Calculated properties

At the DFT-PBE level, A15 V3Pb (space group Pm-3n) (+1.6% uniaxial strain along [111]) shows a near-Fermi-level density of states (DOS, window half-width ≈ 0.2 eV) of 1.346 states/eV per atom, a strain energy per atom of -0.035 meV atom⁻¹ and an axial stress under uniaxial loading (tensile positive) of 0.218 GPa.